First-principles data

formula, case, functional, remark, segregation energy from an interstitial site in bulk RuAl (negative if bound) [eV]
F dopant in an interstitial position at the Σ5 [001](310) symmetric tilt grain boundary in RuAl of CsCl type, "preferred interstitial site, areal solute density 1/0.84 nm⁻²", r2SCAN, not checked against measurements, -2.64